DFT results

Compound & Case & Functional & Remark & E$_{seg}$ relative to the middle of the film (negative means favorable) [eV per Zn] \\
\hline
freestanding (100)-oriented Hf$_{0.5}$Zr$_{0.5}$O$_2$ thin film 6 cation layers thick, cut from the ferroelectric orthorhombic Pca2_1 phase & P along c, Hf/Zr alternating planes, 1×2, bare, 1×Zn_Hf and 1×V_O per 51 Å² cell, dopants in the top cation layer at the undoped film's lower-vacuum-level face & r2SCAN on r2SCAN+rVV10 geometries & the same calculation in r2SCAN+rVV10 missed its lab check; the doped film is only metastable with the dopants in the middle; includes a rearrangement of a face with the dopants in the middle & -1.539 \\
a free-standing (110) film of 6 cation layers cut from rutile (P42/mnm) SnO2 & 2×1 cell, bare, doped with 1 Zn for Sn and 1 O vacancy per 43 Å² cell, dopants in the second cation layer & LDA on r2SCAN+rVV10 geometries & the same calculation in r2SCAN+rVV10 missed its lab check & -0.082 \\